Compound & Case & Functional & Remark & Nearest-neighbour distance dNN of Y (neighbour: O), charge +2 [Å] & Displacement of Y from the lattice site in charge state +2 [Å] \\
\hline
rhombohedral perovskite LaAlO3 & yttrium incorporated on the aluminum sublattice & DD-RSH-CAM & this charge state isn't settled & 2.02 & 0.13 \\